Ni2Mo3O8 in P6_3mc was studied in DFT (r2SCAN), where its energy of cohesion equals 5.57 eV per atom. Within r2SCAN+rVV10, YNiGe3 in Cmmm is found to have an energy of cohesion of 4.92 eV per atom. red bronze KMo3O9 in C2/m was studied in DFT (r2SCAN), where its energy of cohesion equals 5.49 eV per atom. Y2Mo4O15 in P21/c was studied in r2SCAN+rVV10, where its energy of cohesion equals 6.21 eV per atom. cubic CsSnCl3 in Pm-3m was studied in DFT (r2SCAN), where its energy of cohesion equals 3.20 eV per atom. Within DFT (r2SCAN), orthorhombic SrH2 is found to have an energy of cohesion of 2.82 eV per atom. Experimentally, SrH2 (Pnma) has a cohesive energy of 2.69 eV per atom. cubic perovskite RbCaF3 was studied in DFT (r2SCAN), where its energy of cohesion equals 4.81 eV per atom. TiNiSb in F-43m was studied in DFT (r2SCAN), where its energy of cohesion equals 4.50 eV per atom. Within r2SCAN+rVV10, monoclinic Li2ZrO3 in C2/c is found to have an energy of cohesion of 5.96 eV per atom. α-LaC2 was studied in r2SCAN+rVV10, where its energy of cohesion equals 6.88 eV per atom. Li2GeO3 in Cmc2_1 was studied in DFT (r2SCAN), where its energy of cohesion equals 4.69 eV per atom. SnF4 in I4/mmm (on the r2SCAN+rVV10 structure) was studied in RPA, where its energy of cohesion equals 3.77 eV per atom. Measurements on SnF4 (I4/mmm) find a cohesive energy of 3.69 eV per atom (heats of formation). Within DFT (r2SCAN), Ti5Ge3 in P63/mcm is found to have an energy of cohesion of 5.13 eV per atom. Within r2SCAN+rVV10, goslarite (ZnSO4·7H2O) is found to have an energy of cohesion of 3.75 eV per atom. Within DFT (r2SCAN), D022 VPt3 in I4/mmm is found to have an energy of cohesion of 5.92 eV per atom. Within DFT (r2SCAN), K3Cu3Th2S7 in Cmcm is found to have an energy of cohesion of 4.65 eV per atom.